DFT results

[harmonic transition-state theory on rev-vdW-DF2] step CH3OH* → CH3O* + H* on TMM-precovered Ru(0001) (2.9 TMM/nm²), 1.02 nm² cell, tmm: trimethylenemethane (remark: this method missed its lab check on clean surfaces' barriers): log10 of the forward rate constant in s⁻¹ at 200 °C = 3.8, log10 of the forward rate constant in s⁻¹ at 300 °C = 5.0, log10 of the forward rate constant in s⁻¹ at 400 °C = 5.8, log10 of the site-normalized backward rate constant in s⁻¹ at unit coverages, 300 °C = 2.0, common logarithm of the reaction probability per surface collision from the gas phase at 300 °C, layer blocking not included = -7.9
[harmonic transition-state theory on optB88-vdW//rev-vdW-DF2] the reaction MoCp(CO)2(NO)* → Mo(CO)2(NO)* + (Cp)* on Mo(110) precovered with 6.8 O per nm², 1.75 nm² cell (remark: the same calculation in rev-vdW-DF2 missed its lab check on clean surfaces' barriers; an adsorbed state may be short-lived; DFT didn't follow the whole path; the saddle is mainly another motion than the bond's breaking; may be too fast, as any rise to the separated fragments isn't counted): log10 of the forward rate constant in s⁻¹ at 200 °C = -22.3, log10 of the forward rate constant in s⁻¹ at 300 °C = -16.0, log10 of the forward rate constant in s⁻¹ at 400 °C = -11.6
[harmonic transition-state theory on r2SCAN+rVV10//rev-vdW-DF2] SiHCl3(ads) → SiCl3(ads) + H(ads) on Mo3Si(110) (Si termination, Br precoverage 7.4 nm⁻²), 1.35 nm² cell (remark: the same calculation in rev-vdW-DF2 missed its lab check on clean surfaces' barriers; the layer rearranges into a higher form than its reference, and a lower one may exist; DFT didn't follow the whole path; may be too fast, as any rise to the separated fragments isn't counted): log10 of the forward rate constant in s⁻¹ at 200 °C = -2.6, log10 of the forward rate constant in s⁻¹ at 300 °C = -0.1, log10 of the forward rate constant in s⁻¹ at 400 °C = 1.6, common logarithm of the reaction probability per surface collision from the gas phase at 300 °C, layer blocking not included = -13.5
[harmonic transition-state theory on optB88-vdW//rev-vdW-DF2] reaction Ir(acac)3* → Ir(CH3C(O)CC(CH3)O)(acac)2* + H* on Ir(211) predosed with 2.2 B per nm², 1.82 nm² cell, acac: acetylacetonate (remark: the same calculation in rev-vdW-DF2 missed its lab check on clean surfaces' barriers; may be too fast, as any rise to the separated fragments isn't counted): log10 of the forward rate constant in s⁻¹ at 200 °C = 3.0, log10 of the forward rate constant in s⁻¹ at 300 °C = 4.8, log10 of the forward rate constant in s⁻¹ at 400 °C = 6.1, log10 γ at 300 °C, γ = reaction probability per gas-surface collision = 0.0